Calculated properties

Formula & Space group & Method & Result \\
\hline
orthorhombic Ca3 Pt1 & Pnma & r2SCAN meta-GGA & unscreened Drude plasma energy 2.68 eV; minimum unscreened ħω_p over polarizations 2.25 eV; position of the lowest plasmon resonance 9.72 eV; −ε1/ε2 at 633 nm 0.79; solar absorptance of an opaque sample 39 %; visible light transmission (VLT) through a 10 nm film 48 % \\
NbVMo6 & Amm2 & r2SCAN meta-GGA & unscreened Drude plasma energy 7.10 eV; minimum unscreened ħω_p over polarizations 6.93 eV; position of the lowest plasmon resonance 11.17 eV; −ε1/ε2 at 633 nm 0.03; solar absorptance of an opaque sample 33 %; visible light transmission (VLT) through a 10 nm film 14 % \\
NaPd2Ge2 & I4/mmm & r2SCAN meta-GGA & unscreened Drude plasma energy 5.47 eV; position of the lowest plasmon resonance 15.10 eV; −ε1/ε2 at 633 nm 0.62; solar absorptance of an opaque sample 35 %; visible light transmission (VLT) through a 10 nm film 40 %; width of the energy range where the principal components of Re ε differ in sign 0.00 eV \\
rhombohedral Y2 Zn17 & R-3m & r2SCAN meta-GGA & unscreened Drude plasma energy 4.45 eV; minimum unscreened ħω_p over polarizations 4.37 eV; position of the lowest plasmon resonance 12.74 eV; solar absorptance of an opaque sample 35 %; visible light transmission (VLT) through a 10 nm film 14 %; width of the energy range where the principal components of Re ε differ in sign 0.00 eV \\
tetragonal Ca1 Ga1 Si1 & I41md & r2SCAN meta-GGA & unscreened Drude plasma energy 4.38 eV; minimum unscreened ħω_p over polarizations 4.19 eV; position of the lowest plasmon resonance 13.87 eV; solar absorptance of an opaque sample 53 %; visible light transmission (VLT) through a 10 nm film 36 %; width of the energy range where the principal components of Re ε differ in sign 0.00 eV \\
Ta2Pd9Al & P4/mmm & r2SCAN meta-GGA & unscreened Drude plasma energy 2.59 eV; minimum unscreened ħω_p over polarizations 2.04 eV; position of the lowest plasmon resonance 21.21 eV; solar absorptance of an opaque sample 42 %; visible light transmission (VLT) through a 10 nm film 10 %; width of the energy range where the principal components of Re ε differ in sign 0.00 eV \\
tetragonal In1 La5 Ru1 & P4/mmm & r2SCAN meta-GGA & unscreened Drude plasma energy 3.40 eV; minimum unscreened ħω_p over polarizations 3.22 eV; position of the lowest plasmon resonance 10.10 eV; −ε1/ε2 at 633 nm 0.21; solar absorptance of an opaque sample 38 %; visible light transmission (VLT) through a 10 nm film 23 % \\
monoclinic Pd2 Sc1 Zn2 & C2/m & r2SCAN meta-GGA & unscreened Drude plasma energy 4.72 eV; minimum unscreened ħω_p over polarizations 4.37 eV; position of the lowest plasmon resonance 12.01 eV; −ε1/ε2 at 633 nm 0.35; solar absorptance of an opaque sample 40 %; visible light transmission (VLT) through a 10 nm film 31 % \\